Q: What does DFT (r2SCAN) give for Ca2AuGa12 (space group P4/mmm)?
A: The resistivity × MFP, worst axis is 109 ×10⁻¹⁶ Ω m².

Task: estimate the DFT (r2SCAN) result for NiAlON (space group P4/nmm).
Answer: resistivity × MFP, worst axis 223 ×10⁻¹⁶ Ω m²

Task: estimate the DFT (r2SCAN) result for Ba4LaMg5 (space group P4/mmm).
Answer: resistivity × MFP, worst axis 30.7 ×10⁻¹⁶ Ω m² and degree of spin polarization of the current -6 %

Q: What does DFT (r2SCAN) give for Ca2Pt4Ge3Sb (space group P-4m2)?
A: The resistivity × MFP, worst axis is 79.4 ×10⁻¹⁶ Ω m².

Task: estimate the DFT (r2SCAN) result for Zr5CuSb3 (space group P63/mcm).
Answer: resistivity × MFP, worst axis 41.6 ×10⁻¹⁶ Ω m²

Task: estimate the DFT (r2SCAN) result for Ba2Rh2Zn (space group Immm).
Answer: resistivity × MFP, worst axis 28.2 ×10⁻¹⁶ Ω m²

Task: estimate the DFT (r2SCAN) result for PtAu2Sn4 (space group C2/m).
Answer: resistivity × MFP, worst axis 17.0 ×10⁻¹⁶ Ω m²

Task: estimate the DFT (r2SCAN) result for Mg2Pt2Ga3 (space group C2/m).
Answer: resistivity × MFP, worst axis 27.3 ×10⁻¹⁶ Ω m²

Q: What does DFT (r2SCAN) give for Ba3Ag2Ga4 (space group C2/m)?
A: The resistivity × MFP, worst axis is 118 ×10⁻¹⁶ Ω m².

Task: estimate the DFT (r2SCAN) result for La2ZnN2 (space group I4/mmm).
Answer: resistivity × MFP, worst axis 22.3 ×10⁻¹⁶ Ω m²

Q: What does DFT (r2SCAN) give for Ni2SiAs (space group Pbca)?
A: The resistivity × MFP, worst axis is 29.7 ×10⁻¹⁶ Ω m².

Q: What does DFT (r2SCAN) give for Sr2Ag3GaSn4 (space group P-4m2)?
A: The resistivity × MFP, worst axis is 107 ×10⁻¹⁶ Ω m².

Task: estimate the DFT (r2SCAN) result for Ag6ZnF12 (space group R-3).
Answer: resistivity × MFP, worst axis 113 ×10⁻¹⁶ Ω m² and degree of spin polarization of the current -100 %

Task: estimate the DFT (r2SCAN) result for Mg2VPt9 (space group P4/mmm).
Answer: resistivity × MFP, worst axis 18.4 ×10⁻¹⁶ Ω m²

Task: estimate the DFT (r2SCAN) result for BaLaGa4 (space group Immm).
Answer: resistivity × MFP, worst axis 52.3 ×10⁻¹⁶ Ω m²

Task: estimate the DFT (r2SCAN) result for BaSr2Ga2Ge2 (space group Immm).
Answer: resistivity × MFP, worst axis 313 ×10⁻¹⁶ Ω m²